Formula & Case & Method & Remark & Result \\
\hline
a-InGaO (In:Ga = 2:1) & O vacancy (charge +1; the missing O was bonded to 4 In; nearest metals In at 2.1 Å, In at 2.1 Å, In at 2.4 Å, In at 2.4 Å and Ga at 3.8 Å) & HSE06 on r2SCAN geometries & not checked against measurements; a learned potential made the glass; it may ionize in a larger cell & standard deviation of the whole ESR pattern from In, Ga and H hyperfine splittings 217.5 mT; standard deviation of the whole ESR pattern from In, Ga and H hyperfine splittings (without the nucleus that adds most) 107.5 mT; participation ratio of the spin (as a share of a cell of about 180 atoms) 0.061 \\
sphalerite-type AlN with Sc occupying 33.3% of the cation sublattice & relaxed lattice parameters and positions (zero stress), one Al32Sc16N48 SQS, no configurational averaging & GGA-PBEsol & not checked against measurements & energy relative to the wurtzite phase 52.6 meV per formula unit \\
cubic diamond (C) & iron interstitial (Fe_{i}), q = +1, 1 unpaired spin, defect density 1e20 cm⁻³, without phonon-carrier scattering & r2SCAN + T-matrix and Boltzmann transport & this method missed its lab check on dopants that give free carriers; leaves out scattering by the defect's spin or reorientation & lattice thermal conductivity at 200 K 735 W/(m K); lattice thermal conductivity at 400 K 336 W/(m K); lattice thermal conductivity at 600 K 297 W/(m K) \\
cubic In2O3 & hydrogen–oxygen complex (H_{i}–O_{i}), charge 0, spin 1/2, about C1 symmetry, nucleus: In with 6 O at 2.17 to 2.24 Å, 2.64 Å from the atom with the most spin & PBEsol on HSE06 geometries & this charge is never the stable one & quadrupole coupling eQVzz/h of ¹¹⁵In 153 MHz; net spin on the atom (in its Voronoi cell) -0.004 electrons \\
uncharged aqueous species [Au(C2H3N3)(OH)] & linear, singlet, ligand bound by 1 ring N, protonated at ring N; ligand, in any protonation state: 1,2,4-triazole & B3LYP-D4/C-PCM with no outer waters & - & highest harmonic wavenumber 3787 cm-1 \\
polar orthorhombic (Pca2_1) Hf0.5Zr0.5O2, Al on 6.25% of cation sites, Gd on 6.25% of cation sites, compensating O vacancies on 3.12% of O sites & fully relaxed, one Hf14Zr14Al2Gd2O62 special quasirandom structure (SQS), single-domain, x_1 along the long axis and x_3 along P, with P referenced to fluorite & r2SCAN+rVV10 & not checked against measurements; functionals disagree widely & piezoelectric constant d33,f of a clamped film (along c) -7.08 pm/V \\
Zn/GaSe monolayer with one upper-face Se monovacancy (one Zn atom, no substrate) & - & HSE06+rVV10 on r2SCAN+rVV10 geometries & the same calculation in r2SCAN+rVV10 missed its lab check; may not be converged & energy relative to the free atom (at the transition state for passing through) 0.97 eV; energy relative to an adatom on the pristine sheet (at the transition state for passing through) 1.13 eV \\
gaseous TaF2(NH2)⁻ & doublet, anion of: amidodifluorotantalum & ωB97X-D3(BJ) & - & Hirshfeld charge on the Ta atom -0.06 e; Hirshfeld charge on each F atom -0.32 e; Hirshfeld charge on the amido ligand -0.30 e; Hirshfeld spin population on the Ta atom 0.92; Hirshfeld spin population on each F atom 0.01; Hirshfeld spin population on the amido ligand 0.07 \\
amorphous SiO2 with 4.1 OH per nm² & Si atom (in Cl3Si; bonded to 3 Cl, and to O of the surface) of the adsorbed product of the step O-H* + Si(nPr)Cl3 → O-SiCl3* + C3H8, coverage 0.69 per nm² & PBEsol ΔSCF on r2SCAN+rVV10 geometries & its lab check passed, but had no case like this; one small patch, and a learned potential made the glass; the surface is metastable, as it has a lower form; the product may have lower forms & core-level Si 2p3/2 binding energy (from the vacuum level of the adsorbate-free surface, calibrated to one measured line) 109.33 eV; core-level Si 2p3/2 binding-energy shift (relative to the substrate's own line) 0.74 eV \\
reaction RhCp(CO)2* → Rh(CO)2* + (Cp)* on Rh(111) precovered with 3.8 NH per nm² & slab area 1.57 × 10⁻¹⁴ cm² per cell & optB88-vdW//rev-vdW-DF2 & the same calculation in rev-vdW-DF2 missed its lab check on clean surfaces' barriers; DFT didn't follow the whole path & activation barrier from the adsorbed reactant 0.56 eV; energy of the transition state relative to the gas-phase reactant -2.35 eV \\
bare Mo(110) slab & O atom (in C4O4W; bonded to C, and to 3 Mo of the surface) of the adsorbed product of the step W(CO)5* → W(CO)4* + CO* (earlier: W(CO)6 dissociates at its bond to CO), areal coverage of 0.89 per square nanometer & r2SCAN+rVV10 & the product may have lower forms & bond length O-C 1.34 Å; shortest bond length O-Mo (to the surface) 2.17 Å; longest bond length O-Mo (to the surface) 2.55 Å; height above the adsorbate-free surface's top heavy atom 1.8 Å \\
oxygen vacancy (V_O) in amorphous gallium zinc oxide with Ga:Zn = 2:1 & mean across samples & HSE06 (relaxed in HSE06) & a learned potential made the glass; not checked against measurements; the RPA puts such levels lower in energy & transition level below conduction band (+2/0, between each charge's most stable site) 0.32 eV \\